At the r2SCAN meta-GGA level, stannite-type Cu₂HgGeS₄ shows a distance to the next valence band of 0.00 eV.
At the r2SCAN meta-GGA level, LiMgRhF6 [P42nm] shows a distance to the next valence band of 0.00 eV.
At the r2SCAN+rVV10 level, monoclinic C₄H₇NO₄ [P2₁] shows a distance to the next valence band of 0.09 eV.
According to r2SCAN+rVV10, triclinic C₁₈H₁₀F₄ [P1̄] has a distance to the next valence band of 0.63 eV.
According to r2SCAN meta-GGA, orthorhombic TlNiPaS₃ [Cmcm] has a distance to the next valence band of 0.00 eV.
According to r2SCAN+rVV10, C12H9BrN2 [P-1] has a distance to the next valence band of 0.00 eV.
At the r2SCAN meta-GGA level, Tl2ThTeO6 [Fm-3m] shows a distance to the next valence band of 0.44 eV.
At the r2SCAN meta-GGA level, monoclinic Pb₂YSbO₆ [C2/c] shows a distance to the next valence band of 0.02 eV.
According to r2SCAN meta-GGA, monoclinic Ca₂SiS₄ [P2₁] has a distance to the next valence band of 0.01 eV.
At the r2SCAN meta-GGA level, monoclinic CsLiOsH₆ [Cm] shows a distance to the next valence band of 0.17 eV.
According to r2SCAN meta-GGA, α-Zr₂O(PO₄)₂ has a distance to the next valence band of 0.00 eV.
At the r2SCAN meta-GGA level, monoclinic Ag₂HgGeSeS₃ [Cm] shows a distance to the next valence band of 0.01 eV.
At the r2SCAN+rVV10 level, defect stannite CdIn₂Te₄ shows a distance to the next valence band of 0.00 eV.
At the r2SCAN+rVV10 level, orthorhombic K₄SnSe₄ [Pnma] shows a distance to the next valence band of 0.00 eV.
At the r2SCAN meta-GGA level, Ca4BiAsO [I4mm] shows a distance to the next valence band of 0.00 eV.
According to r2SCAN meta-GGA, orthorhombic LaBO₃ [Cmcm] has a distance to the next valence band of 0.09 eV.
According to r2SCAN meta-GGA, RbHg2ScF8 [P-1] has a distance to the next valence band of 0.14 eV.
According to r2SCAN+rVV10, monoclinic BaAl₄Se₇ [Pc] has a distance to the next valence band of 0.00 eV.
According to r2SCAN meta-GGA, orthorhombic La₂WO₆ [Pmn2₁] has a distance to the next valence band of 0.00 eV.
According to r2SCAN meta-GGA, orthorhombic NaMgPO₄ [Pnma] has a distance to the next valence band of 0.00 eV.
At the r2SCAN meta-GGA level, orthorhombic Sr₅Al₂Si₂N₈ [Pbcn] shows a distance to the next valence band of 0.00 eV.
According to r2SCAN meta-GGA, monoclinic AgAl₅Se₈ [C2] has a distance to the next valence band of 0.09 eV.
At the r2SCAN meta-GGA level, orthorhombic SmP₃O₉ [C222₁] shows a distance to the next valence band of 0.00 eV.
According to r2SCAN+rVV10, ZrTiS4 [P-3m1] has a distance to the next valence band of 0.05 eV.
According to r2SCAN+rVV10, triclinic C₂H₅KN₃O₃PS₂ [P1̄] has a distance to the next valence band of 0.05 eV.
At the r2SCAN meta-GGA level, monoclinic Ca₂Pt₃O₈ [C2/m] shows a distance to the next valence band of 0.02 eV.
According to r2SCAN meta-GGA, cubic Mg₃Si₆P₈ [P4₃32] has a distance to the next valence band of 0.00 eV.
At the r2SCAN meta-GGA level, monoclinic RbKCd₃O₄ [Cm] shows a distance to the next valence band of 0.05 eV.
According to r2SCAN+rVV10, monoclinic ordered K₁.₅Na₀.₅TlCl₃ [C2/m] has a distance to the next valence band of 0.00 eV.
According to r2SCAN meta-GGA, CaTi2F10 [C2] has a distance to the next valence band of 0.02 eV.
At the r2SCAN+rVV10 level, triclinic C₁₆H₁₀CdN₄O₄S₂ [P1̄] shows a distance to the next valence band of 0.11 eV.
According to r2SCAN+rVV10, trigonal KScSnBr₆ [P3̄1c] has a distance to the next valence band of 0.00 eV.